{"compound": "α-cristobalite SiO2(101) with 4.9 single silanols per nm²", "system": "band of the rock of CH3 bonded to Si (the 3rd highest in wavenumber of 3 such; one mode per cell) at the reacting site before the step O-SiMe3* + Al2Me6 → O-Al2Me5* + SiMe4 (earlier: SiMe3(NMe2) binds at O-H and loses NMe2 as HNMe2), 1.6 nm² cell", "method": "rev-vdW-DF2", "remark": "such values missed their lab check in r2SCAN+rVV10", "wave number (harmonic) [cm^-1]": 658}